{"compound": "amorphous hydrogenated silicon carbonitride (a-SiCN:H) containing 39 at.% hydrogen (Si36N22C28H54 model)", "system": "reaction Si-N + H2 → Si-H + H-N of one molecule with one Si-N bond, one site chosen for a low TS energy: bond length 1.79 Å, Si under attack bound to 1 N and 3 C, departing N bound to 3 Si at 106° and 115° from the bond", "method": "r²SCAN+rVV10", "remark": "the glass is a bond-switching model; other bonds change too; the highest of 2 saddles; rough, as the saddle's unstable mode wasn't resolved", "change in zero-point energy from the isolated gas molecule and empty glass to the transition state [eV]": 0.23}
{"compound": "adsorbed CH3CH2O on Ru(0001) (cyclopentadienyl precoverage 1.9 nm⁻²)", "system": "slab cell with a surface area of 1.59 nm²", "method": "r²SCAN+rVV10//rev-vdW-DF2", "remark": "the same calculation in rev-vdW-DF2 missed its lab check on clean surfaces; the clean surface's cell may differ in width", "ΔE_ads relative to the clean surface (positive = weaker adsorption) [eV]": 0.23}
{"compound": "PH3 adsorbate on (2×1)-reconstructed diamond(100) terminated by one H per surface dimer atom", "system": "non-dissociative adsorption, θ = 0.99 nm⁻²", "method": "rev-vdW-DF2//r²SCAN+rVV10", "remark": "not checked against measurements", "adsorption energy (negative if bound) [eV]": -0.15}
{"compound": "thermal atomic layer deposition of RhAl on the Al/Rh-terminated RhAl(110) surface with RhF6 followed by Al(N(CH3)2)3 and finally H2", "system": "doses: 10 Pa for 2 s then 100 Pa for 10 s then 100 Pa for 10 s, with 5 s purges", "method": "a mean-field microkinetic model on rev-vdW-DF2 (worse than guessing on published processes)", "remark": "this model missed its lab check; saturation is unsure, as dense layers rebuild the surface; by-products leave only because the model's crowding weakens their binding; self-limited growth, off the film's composition, with solid AlF3 favoured; not yet steady; the outcome rests on a by-product's vapour pressure, which is very unsure", "net Al GPC at 100 °C [atoms/nm²]": 0.00, "net Rh GPC at 100 °C [atoms/nm²]": 0.34}
{"compound": "Ruddlesden-Popper Sr3Ti2O7", "system": "(001) film clamped to the lattice of LaNiO3, space group Ccce", "method": "r²SCAN+rVV10", "remark": "not checked against measurements", "normalised weight w_O at the valence band edge": 0.97, "normalised weight w_Ti at the conduction band edge": 0.95}
{"compound": "diamond cubic Si", "space_group": "Fd-3m", "system": "Ga migration by the vacancy mechanism, path: the lowest for long-range travel, on Si's site, paired with a vacancy of Si, charge 0", "method": "r2SCAN", "remark": "this method missed its lab check", "migration energy Em at ΔV/V0 = -1.5% (hydrostatic) [eV]": 1.227, "migration energy Em at ΔV/V0 = +1.5% (hydrostatic) [eV]": 1.454, "diffusion barrier with -2% equibiaxial strain applied in the (001) plane (most favourable orientation) [eV]": 1.224, "diffusion barrier with +2% equibiaxial strain applied in the (001) plane (most favourable orientation) [eV]": 1.549, "activation energy for migration in the most favorable orientation, uniaxially stressed along [110] to -1% strain [eV]": 1.307, "activation energy for migration in the most favorable orientation, uniaxially stressed along [110] to +1% strain [eV]": 1.347}
{"compound": "clean TiN(100)", "system": "reaction [CH3O]* + Ru(dmbd)(CO)3 → [CH3O]Ru(dmbd)(CO)2* + CO (Ru(dmbd)(CO)3 = tricarbonyl(2,3-dimethylbutadiene)ruthenium) at a full inhibitor layer of trimethoxy(propyl)silane (bound by Si(nPr)(OMe)3 → SiC5H13O2* + CH3O*; 1.7 per nm²), less one molecule per cell,, 1.78 nm² supercell, gas pressure 10 Pa", "method": "transition-state theory on optB88-vdW//r²SCAN+rVV10", "remark": "not checked against measurements; from a constrained structure, not a true saddle; its electronic state is in doubt; the constraint may raise the top; with estimated vibrations", "log10 of the surface reaction rate constant relative to the adsorbed state, k in s⁻¹, T = 250 °C": -11.0}
{"compound": "Ir", "space_group": "Fm-3m, no. 225", "system": "unsupported (100) film with a thickness of 1.16 nm, made, 6 atomic planes, ordered array of 6.7 O adatoms per nm² on the upper surface", "method": "PBEsol + non-self-consistent spin-orbit coupling on rescaled r²SCAN geometries", "density of states at the Fermi energy per conductor atom [states/(eV atom)]": 1.08}
{"compound": "gaseous AlCl2(OiPr)", "system": "name: dichloro(isopropoxo)aluminium", "method": "binary-encounter-Bethe (BEB) theory on Hartree-Fock orbitals with an ωB97M-V threshold", "remark": "not checked against measurements", "rate coefficient for ionization by electron impact (Maxwell–Boltzmann distribution, k_BT_e = 2 eV) [m³/s]": 2e-16, "rate coefficient for ionization by electron impact (Maxwell–Boltzmann distribution, k_BT_e = 3 eV) [m³/s]": 2.2e-15, "rate coefficient for ionization by electron impact (Maxwell–Boltzmann distribution, k_BT_e = 5 eV) [m³/s]": 1.8e-14, "rate coefficient for ionization by electron impact (Maxwell–Boltzmann distribution, k_BT_e = 10 eV) [m³/s]": 1.1e-13}
{"compound": "OH-terminated a-WO3 (4.1 OH/nm²) as a model for tungsten native oxide", "system": "reaction O-H* + Hf(NMe2)4 → O-Hf(NMe2)3* + HNMe2 (Hf(NMe2)4 = tetrakis(dimethylamido)hafnium) at a full inhibitor layer of bis(dimethylamino)dimethylsilane (bound by SiMe2(NMe2)2 + 2 H* → SiC4H13N* + C2H7N; 2.0 per nm²), less one molecule per cell,, in-plane cell area 1.46 nm²", "method": "rev-vdW-DF2//r²SCAN+rVV10", "remark": "not checked against measurements; from a constrained structure, not a true saddle; one patch of a glass that a learned potential made; the true top may be higher", "energy of the transition state with respect to the separated reactants [eV]": 0.25, "barrier height measured from the adsorbed state [eV]": 1.08, "change in transition-state energy due to the inhibitor (inhibited − uninhibited, most favorable site on each) [eV]": 1.35}
{"compound": "amorphous form of InGaZnO4", "system": "O atom (neighbours Ga at 1.89 Å (which has 5 O), In at 2.04 Å (4 O), In at 2.25 Å (6 O); 4.06 Å from the defect) at an O vacancy holding one H (charge 0; as H on metal; the missing O was bonded to 1 In and 3 Zn; nearest metals Zn at 1.7 Å, Zn at 1.9 Å, Zn at 2.6 Å, In at 2.7 Å and Ga at 3.2 Å)", "method": "r2SCAN", "remark": "a learned potential made the glass; this form is never the stable one in HSE06", "Ns↑ − Ns↓ in the atom's PAW sphere [electrons]": 0.006, "p-orbital spin population in the atom's PAW sphere [electrons]": 0.124}
{"compound": "ligand-transfer intermediate in the gas-phase reaction Al(CH3)2Cl + AlH3 → AlH(CH3)2 + AlH2Cl", "system": "singlet spin state, old bonds retained alongside the new", "method": "r²SCAN-D4//ωB97X-D3(BJ)", "remark": "not checked against measurements", "H(298 K) − ΣH(free reactants, 298 K) [kJ mol⁻¹]": -140.2}
{"compound": "gas-phase dissociative ionization e⁻ + SiH3Ph → SiH3 + Ph⁺ + 2 e⁻", "method": "r²SCAN-D4//ωB97X-D3(BJ)", "remark": "not checked against measurements", "0 K thermochemical limit for the reaction [eV]": 12.04}
{"compound": "θ-Al2O3", "system": "Hf_Al center, lowest-energy configuration for each charge state", "method": "DD-r²SCAN", "remark": "not checked against measurements", "(0/1−) charge transition level above the VBM [eV]": 7.24, "pressure derivative of the (0/-1) level position above the valence-band maximum [meV/GPa]": 5, "d[EC − ε(0/-1)]/dP [meV/GPa]": 40}
{"compound": "surface reaction MoO2Br2* + B* ⟶ MoO2Br* + BBr* on the Mo(321) slab", "method": "rev-vdW-DF2", "remark": "this method puts whole depositions too far uphill", "energy of reaction with all species adsorbed separately [eV]": 0.39}
{"compound": "Gd-doped wurtzite GaN with Gd on 16.7% of cation sites", "system": "(0001) film, εxx = εyy = +1%, single SQS cell (Ga40Gd8N48), single ferroelectric domain", "method": "PBEsol", "remark": "the same calculation in r2SCAN+rVV10 missed its lab check", "d33,eff of a clamped film along the film normal [pm/V]": 5.51}
{"compound": "As2 Ba1 Pd1", "space_group": "Cmcm, no. 63", "system": "crystal structure from r2SCAN, cell edges c, a, b in order of increasing length", "method": "LAK + Boltzmann transport with a constant mean free path", "remark": "not checked against measurements", "transverse ordinary magnetoresistance Δρ/ρ0 (three-axis mean, B × mean free path = 100 T·nm) [%]": 2.7, "transverse ordinary magnetoresistance Δρ/ρ0 (three-axis mean, B × mean free path = 1000 T·nm) [%]": 58, "relative resistivity change from orbital motion in a longitudinal magnetic field, averaged over three axes at Bℓ = 100 T nm [%]": 1.4, "relative resistivity change from orbital motion in a longitudinal magnetic field, averaged over three axes at Bℓ = 1000 T nm [%]": 24}
{"compound": "gaseous CH2=NH", "system": "name: methanimine", "method": "B2GP-PLYP-D3(BJ)//ωB97X-D3(BJ)", "vertical ionisation energy (VIE) [eV]": 10.68, "adiabatic IP [eV]": 9.82}
{"compound": "the gas-phase reaction AlH2Et → AlH + C2H6", "method": "PBE0-D3(BJ)", "absolute value of the TS imaginary frequency [cm^-1]": 953, "r‡(Al···H), breaking [Å]": 1.597, "r‡(Al···C), breaking [Å]": 2.316, "dTS(C-H), forming bond [Å]": 1.805}
{"compound": "brookite TiO2 with 2 Gd for Ti and 1 O vacancy in 16 formula units", "system": "lowest arrangement found, stress-free", "method": "r²SCAN+rVV10", "remark": "this method missed its lab check; the rutile cell is partly reconstructed; the rutile cell can't hold a distortion that may lower it; the brookite cell is partly reconstructed; these methods wrongly put other TiO2 phases below rutile; the brookite cell's phonons weren't tested", "energy with the rutile phase taken as zero [meV per formula unit]": -29.6}
{"compound": "polar orthorhombic (Pca21) ZrO2 with La on 6.25% of the cation sites and compensating vacancies on 1.56% of the O sites, with the dopants filling adjacent cation planes in turn, normal to the polar phase's c axis", "system": "stress-free, Zr30La2O63 cell, uniform polarization reversal with oxygen crossing the cation planes, through Pbcm", "method": "r2SCAN", "remark": "the same calculation in r2SCAN+rVV10 missed its lab check; real films switch at far lower fields", "forward-switching intrinsic Ec, from the steepest gradient of the energy–polarization path [MV/cm]": 13.3, "intrinsic switching field from the maximum slope of the energy path, backward [MV/cm]": 14.0}
{"compound": "monoclinic HfO2", "space_group": "P21/c", "system": "Y on Hf's site next to a vacancy of O, charge 0, spin 1/2, on the O site with 3 Hf at a mean 2.08 Å, about C1 symmetry, nucleus: O with 3 Hf at 2.10 to 2.26 Å and 1 Y at 2.29 Å, 4.5 Å from the atom with the most spin", "method": "HSE06", "a_iso(¹⁷O) [MHz]": -7.54, "¹⁷O anisotropic HFCC A_aniso (A∥ = A_iso + 2A_aniso) [MHz]": -3.16, "CQ(¹⁷O) [MHz]": 1.72, "EFG asymmetry parameter η": 0.16, "net spin within the atom's Voronoi cell [electrons]": 0.045, "Ns↑ − Ns↓ in the atom's PAW sphere [electrons]": 0.001}
{"compound": "aqueous conversion of [Ag(NH3)(H2O)]⁺ (linear, singlet) to [Ag(NH3)(H2O)2]⁺ (T-shaped, singlet)", "system": "reaction balanced with liquid water", "method": "ωB97M-V/SMD//B3LYP-D4 with 12 explicit outer waters and a learned potential's vibrations", "remark": "not checked against measurements; unsure by about 10 kJ/mol", "standard Gibbs free energy change at 25 °C [kJ mol⁻¹]": 5.0}
{"compound": "bixbyite In2O3", "system": "Co_In center, charge 0, spin 2, on the In site with 6 O at a mean 2.18 Å, about S6 symmetry, nucleus: O with 4 In at 2.14 to 2.21 Å, 4.52 Å from the atom with the most spin, mean of 6 alike", "method": "HSE06", "a_iso(¹⁷O) [MHz]": -0.35, "¹⁷O anisotropic HFCC A_aniso (A∥ = A_iso + 2A_aniso) [MHz]": -0.28, "CQ(¹⁷O) [MHz]": 1.32, "EFG asymmetry parameter η": 0.43, "net spin within the atom's Voronoi cell [electrons]": 0.005, "p-orbital spin population in the atom's PAW sphere [electrons]": 0.004}